First-principles data

Crystal  Case  Functional  Remark  Al 2p3/2 CLS relative to the substrate component [eV]  Al 2p3/2 CLS in the initial-state approximation, relative to the substrate peak [eV]  Relaxation contribution to the Al 2p3/2 chemical shift with respect to the substrate peak [eV]
hydroxylated α-Al2O3(0001), with 15.3 bridging OH per nm²  surface Al atom (bonded to 5 O; 1.4 Å below the adsorbate-free surface's top heavy atom) beside intact adsorbed PF5, coverage 0.73 per nm²  r2SCAN ΔSCF on r2SCAN+rVV10 geometries  its lab check passed, but had no case like this; at best metastable, as a reacted form is lower; a bond of the surface opens  0.55  0.34  0.21